Computed values

According to LAK, Rb2MgCrH6 (P-3m1) has a formation energy per atom of -0.27 eV per atom.

According to HSE06, RaSr2F6 (I4/mmm) has a formation energy per atom of -4.00 eV per atom.

At the r2SCAN level, ZrTi2Ru3 (P4/mmm) shows a formation energy per atom of -0.78 eV per atom.

According to HSE06, Ti6TlSnC2 (Fm-3m) has a formation energy per atom of -0.60 eV per atom.

According to PBEsol, ZnP2 (Pna21) has a formation energy per atom of -0.25 eV per atom. In the lab, ZnP2 (tetragonal, P41212) shows a formation enthalpy of -101.7 kJ/mol (298 K).

At the r2SCAN level, Sr<sub>3</sub>CaIr<sub>2</sub>Au<sub>2</sub>In<sub>8</sub> (Cm) shows a formation energy per atom of -0.59 eV per atom.

At the HSE06 level, Cs2NaFeH6 (P-3m1) (remark: doubtful: it includes the strain energy of another functional's geometry) shows a formation energy per atom of -0.08 eV per atom.

According to rev-vdW-DF2, Os<sub>3</sub>O<sub>6</sub>BrCl<sub>5</sub> (Fmm2) (remark: doubtful: it relaxed to a cell whose proportions differ from the given one's by over 8%) has a formation energy per atom of -0.81 eV per atom.

At the HSE06 level, MgPtPdAl (F-43m) (remark: doubtful: it includes the strain energy of another functional's geometry) shows a formation energy per atom of -1.04 eV per atom.

At the PBEsol level, Pt<sub>2</sub>Ni<sub>5</sub> (I4/mmm) shows a formation energy per atom of 0.02 eV per atom.

According to r2SCAN, WMoSSe<sub>3</sub> (Pm) (remark: doubtful: it includes the strain energy of another functional's geometry) has a formation energy per atom of -0.76 eV per atom.

According to rVV10, a 2D form of VSn<sub>2</sub>PtS<sub>8</sub> (Cm) (1-layer-thick film) has a formation energy per atom of -0.47 eV per atom.

According to r2SCAN, Cs<sub>2</sub>PaF<sub>7</sub> (C2/c) has a formation energy per atom of -3.77 eV per atom.

According to PET-OMAD-S (machine-learned potential), Pd<sub>3</sub>Cu<sub>2</sub>Au<sub>3</sub> (Amm2) has a formation energy per atom of -0.09 eV per atom.

At the SevenNet-l3i5 (machine-learned potential) level, MgNi<sub>6</sub>Ga<sub>8</sub> (R-3) shows a formation energy per atom of -0.41 eV per atom.

At the MACE-MPA-0 (machine-learned potential) level, LaPrSc2Pt4Ge4 (C2/m) shows a formation energy per atom of -1.09 eV per atom.

At the HSE06 level, In<sub>2</sub>AlAs<sub>3</sub> (Cmc2<sub>1</sub>) shows a formation energy per atom of -0.44 eV per atom.

According to r2SCAN+SOC, ScHfAg4 (P4/mmm) (remark: doubtful: it includes the strain energy of another functional's geometry) has a formation energy per atom of -0.16 eV per atom.

At the PET-OMAD-S+D3(BJ) (machine-learned potential) level, Mg<sub>3</sub>HfTi<sub>2</sub>N<sub>6</sub> (C2/m) shows a formation energy per atom of -1.63 eV per atom.

At the MACE-MPA-0 (machine-learned potential) level, Ru<sub>2</sub>CuAl<sub>3</sub> (Cmmm) shows a formation energy per atom of -0.62 eV per atom.

According to PBEsol, SnGe6Se2S3Te2 (Imm2) has a formation energy per atom of -0.19 eV per atom.

According to HSE06, ZrRh (Cmcm) has a formation energy per atom of -1.03 eV per atom.

At the PET-OMat-S (machine-learned potential) level, Na<sub>2</sub>Sb<sub>2</sub>SeS<sub>3</sub> (Pm) shows a formation energy per atom of -0.64 eV per atom.

According to HSE06+D3(BJ), a 2D form of Hf<sub>4</sub>S<sub>7</sub>Se (Cm) (1-layer-thick film) (remark: doubtful: it includes the strain energy of another functional's geometry) has a formation energy per atom of -1.70 eV per atom.